DFT results

Q: What does RPBE+D4 give for diffusion of the interstitial O along the coincidence interface of Pnma NiSi(010) with two sheets of graphene (matched at 4:21 surface cells, rotated by 12.6°, graphene strained by 2.4% and 1%) (remark: the same calculation in r2SCAN missed its lab check; an idealized interface; some host atoms leave their sites in the lowest form)?
A: The migration barrier along the easiest direction, referenced to bulk is 1.58 eV and the migration barrier in the easiest direction minus the bulk's, plus the segregation energy is -2.21 eV.

Task: estimate the DFT-PBEsol result for interstitial F diffusion along the (131) twin boundary in C54-type TiSi2 (axes ordered a < b < c) (remark: not checked against measurements; some host atoms leave their sites in the lowest form).
Answer: migration barrier along the easiest direction, referenced to bulk 0.80 eV and migration barrier in the easiest direction minus the bulk's, plus the segregation energy -0.25 eV